Simulation summary

r2SCAN+rVV10 predicts that the GaSe-type Ga<sub>2</sub>SeTe bilayer (upper layer Te-Ga-Ga-Se, lower layer Se-Ga-Ga-Te, from the bottom) sliding from AbbA BccB to AbbA CaaC stacking (site order: bottom to top, uppercase = anion) (remark: not checked against measurements; the shear stress is rough) has a peak interlayer shear stress of 254 MPa. optB86b-vdW gives a sliding vdW homobilayer of GaS (0° twist, initial stacking AbbA BccB, final stacking AbbA CaaC) (site order: bottom to top, uppercase = anion) (remark: not checked against measurements) a peak interlayer shear stress of 294 MPa. DFT-LDA predicts that a parallel bilayer of GaSe-type AlSe on PtSe2 sliding from AbC AbbA to AbC BccB stacking (sites lettered from the bottom, anions in capitals, strained to a common lattice) (remark: not checked against measurements) has a peak interlayer shear stress (out of AbC AbbA stacking) of 409 MPa. optB86b-vdW predicts that a HfS<sub>2</sub> bilayer with antiparallel layers shifting laterally from AbC AcB to AbC BaC stacking order (P<sub>⊥</sub> = 2 GPa, sites bottom → top, anions uppercase) (remark: not checked against measurements) has a peak interlayer shear stress of 477 MPa.